Simulation summary

formula  symmetry  theory  result
InIrO5Ti  No. 2  r2SCAN+U  density 7.77 g/cm³; energy above competing phases 135 meV/atom
Ga2PdSe4  No. 58  r2SCAN+rVV10  density 5.49 g/cm³; energy above competing phases -3 meV/atom; cohesive energy 3.65 eV/atom